DFT results

1. beta-Zn<sub>2</sub>V<sub>2</sub>O<sub>7</sub> (space group C2/m): GLLB-SC directionally averaged hole effective mass (harmonic mean) 2.273 m_e
2. Sn<sub>7</sub>S<sub>2</sub>Se<sub>2</sub>Te<sub>3</sub> (space group C2/m), +1.5% uniaxial strain along [100]: DFT-PBEsol total energy per atom referenced to zero strain 1.626 meV per atom, uniaxial normal stress (compression negative) 1.249 GPa